DFT results

1. SiC (space group R3m), sheet, 2 layers: DFT (LDA) (remark: doubtful) electron band mass 0.73 m0
2. Zr2N2S (space group P-3m1), P substituting for N, 1 in 12: DFT (r2SCAN) energy of substitution 4.05 eV
3. Au4Zn(10-11) slab (space group R-3m), d_slab = 7.5 Å: hybrid DFT (HSE06) DOS within ~0.2 eV of E_F 0.287 states/eV per atom
4. Ta5In (space group C2/m), substitutional vanadium on the tantalum site (site 1 of 3), 1-in-20 replacement: DFT (PBEsol) DOS within ~0.4 eV of E_F 0.875 states/eV per atom
5. YCuAl (space group P31m): r2SCAN+SOC DOS within ~0.4 eV of E_F 0.534 states/eV per atom
6. Ca3Pt2Ga9 (space group C2/m), neutral gallium vacancy (V_Ga) (5-fold site), 28 atoms per supercell: rev-vdW-DF2 DOS within ~0.4 eV of E_F 0.352 states/eV per atom
7. La2GeS5 (space group Pbam), neutral lithium at an interstitial site (Li_i), 32 atoms per supercell: hybrid DFT (HSE06) calculated HOMO-LUMO energy gap ΔE_HL 0.000 eV
8. Zr3NbSi4C8 (space group Pm), substitutional phosphorus on the carbon site (P_C) (site 1 of 8), 1-in-16 replacement: AM05 (remark: doubtful: it includes the strain energy of another functional's geometry) energy of substitution 0.84 eV
9. FeAuSb4 (space group P2_1/c), substitutional palladium on the gold site (Pd_Au), 1-in-4 replacement: PET-OMat-S (machine-learned potential) energy of substitution -0.49 eV
10. RuPt3(110) slab (space group P4/mmm), d_slab = 9.7 Å: r2SCAN+SOC (remark: doubtful) DOS within ~0.2 eV of E_F 1.198 states/eV per atom
11. LaCoGeN(100) slab (space group P4/nmm), d_slab = 7.6 Å: DFT (PBEsol) work function Φ 3.22 eV
12. A15 Ta3Sn: r2SCAN+SOC DOS within ~0.4 eV of E_F 0.949 states/eV per atom
13. Sr4Ti4O11 (space group Pmm2), substitutional phosphorus on the oxygen site (P_O) (site 1 of 5), 1-in-22 replacement: SCAN+rVV10 (remark: doubtful: it includes the strain energy of another functional's geometry) energy of substitution 6.28 eV
14. HfNAt (space group Pmmn), nanosheet, 1L nanosheet: rev-vdW-DF2 electron band mass 0.26 m0
15. Zr2MnPt9 (space group P4/mmm), neutral nitrogen at an interstitial site (N_i), 24 atoms per supercell: hybrid DFT (HSE06) cell spin magnetic moment 9.075 Bohr magnetons
16. Ni3In (space group P6_3/mmc), substitutional arsenic on the indium site (As_In), 1-in-6 replacement: DFT (PBEsol) (remark: doubtful) cell spin magnetic moment 0.489 Bohr magnetons
17. HfZrVN3(010) slab (space group Imm2), d_slab = 8.9 Å: PBEsol+DMFT maximum long-time d-shell magnetic moment in the paramagnetic phase 2.447 Bohr magnetons, largest instantaneous d-shell magnetic moment 2.708 Bohr magnetons
18. GaBNP (space group C2/m), nanosheet, 5-layer: HSE06+D3 calculated energy gap 2.13 eV
19. RuCuAl2 (space group Fm-3m), (110) surface, 6.3 Å film: hybrid DFT (HSE06) (remark: doubtful: it includes the strain energy of another functional's geometry) surface energy 1.54 J/m²
20. VIn4 (space group Im-3m): DFT (PBEsol) atomic volume 24.6 A^3/atom
21. Pd2Au5Zn (space group Pbam), Pt substituting for Au (site 3 of 3), 1 in 20: hybrid DFT (HSE06) DOS within ~0.4 eV of E_F 0.235 states/eV per atom
22. β-Y2Si2O7 (space group C2/m), Pt substituting for Si, 1 in 6: r2SCAN-L (remark: doubtful: it includes the strain energy of another functional's geometry) energy of substitution 10.17 eV
23. Y3Ni2AuIn3 (space group P31m): hybrid DFT (HSE06) DOS within ~0.4 eV of E_F 0.451 states/eV per atom
24. Mo3Sb (space group Pm-3n): WC DOS within ~0.4 eV of E_F 0.711 states/eV per atom
25. Sc2PdCuAl4(010) slab (space group Amm2), d_slab = 10.3 Å: DFT (r2SCAN) work function Φ 4.28 eV
26. KScTl2I6 (space group R3), neutral thallium vacancy (V_Tl) (site 1 of 2), 30 atoms per supercell: DFT (r2SCAN) cell spin magnetic moment 1 Bohr magnetons, highest spin moment of any atom 0.178 Bohr magnetons
27. NbRhP (space group Pnma), neutral niobium vacancy (V_Nb), 24 atoms per supercell: AM05 DOS within ~0.4 eV of E_F 0.513 states/eV per atom
28. SrCuSF (space group P4/nmm), substitutional phosphorus on the sulfur site (P_S), 1-in-8 replacement: DFT (r2SCAN) energy of substitution 1.48 eV
29. Cs2PbCl2Br2 (space group I4/mmm): DFT (PBEsol) calculated minimum vertical band gap 2.352 eV
30. Co2Pt3Ni4(001) slab (space group C2/m), d_slab = 11.1 Å: HISS (remark: doubtful: it includes the strain energy of another functional's geometry) surface energy 1.60 J/m²
31. TaS2H (space group R3m), nanosheet, 4-layer: HSE12 (remark: doubtful) ionization energy 6.89 eV
32. B2 PdIn, substitutional arsenic on the indium site (As_In), 1-in-16 replacement: DFT (PBEsol) DOS within ~0.4 eV of E_F 0.341 states/eV per atom